Computed values

[r²SCAN+rVV10] a-HfO2 with F coverage of 6.7 nm⁻², F atom (bonded to 2 Hf of the surface) of reacted F2 (split into 2 × F (on Hf)), coverage 0.84 per nm² (remark: one small patch, and a learned potential made the glass; the surface is metastable, as it has a lower form; other products may be lower): shortest bond length F-Hf (to the surface) = 2.08 Å, longest bond length F-Hf (to the surface) = 2.34 Å, height above the adsorbate-free surface's top heavy atom = -2.6 Å